compound, functional, formation energy [eV/atom]
2H-CuO2Y, SevenNet-l3i5 (machine-learned potential), -2.38